Simulation summary

Calculations on tetragonal VNbCN in I4₁md, no. 109 with PBEsol+DMFT yield a largest long-lived d-shell local moment in the paramagnetic state of 0.576 Bohr magnetons, a largest instantaneous d-shell moment m_inst of 1.851 Bohr magnetons and a mass enhancement m*/m of 1.578.
Calculations on orthorhombic Hf₂ZrTiN₂ in Amm2, no. 38 with PBEsol+DMFT yield a largest long-lived d-shell local moment in the paramagnetic state of 0.078 Bohr magnetons, a largest instantaneous d-shell moment m_inst of 1.492 Bohr magnetons and a mass enhancement m*/m of 1.051.
With PBEsol+DMFT, we obtain for tetragonal Y₆Co₄NiPd in I4/mmm, no. 139 (ε_[100] = -2.4%, uniaxial) a largest long-lived d-shell local moment in the paramagnetic state of 0.518 Bohr magnetons, a largest instantaneous d-shell moment m_inst of 1.512 Bohr magnetons and a mass enhancement m*/m of 1.910.
Calculations on rhombohedral La₆MoSe₁₂ in R-3, no. 148 with PBEsol+DMFT yield a largest long-lived d-shell local moment in the paramagnetic state of 0.382 Bohr magnetons and a largest instantaneous d-shell moment m_inst of 1.802 Bohr magnetons.
Calculations on orthorhombic CrNiIrPt in Pmmm, no. 47 with PBEsol+DMFT yield a largest long-lived d-shell local moment in the paramagnetic state of 2.302 Bohr magnetons and a largest instantaneous d-shell moment m_inst of 2.937 Bohr magnetons.
Calculations on MnTiF6 in Fm-3m (+2% uniaxial strain along [111], other dimensions held) with PBEsol+DMFT yield a largest long-lived d-shell local moment in the paramagnetic state of 4.911 Bohr magnetons and a largest instantaneous d-shell moment m_inst of 4.920 Bohr magnetons.
With PBEsol+DMFT, we obtain for cubic TiPtCuIn in F-43m, no. 216 (lattice parameters set to TiNiCuIn values) a largest long-lived d-shell local moment in the paramagnetic state of 0.118 Bohr magnetons, a largest instantaneous d-shell moment m_inst of 1.616 Bohr magnetons and a mass enhancement m*/m of 1.120.
Calculations on trigonal NbSi₅C₆ in P3m1, no. 156 with PBEsol+DMFT yield a largest long-lived d-shell local moment in the paramagnetic state of 0.164 Bohr magnetons, a largest instantaneous d-shell moment m_inst of 1.634 Bohr magnetons and a mass enhancement m*/m of 1.084.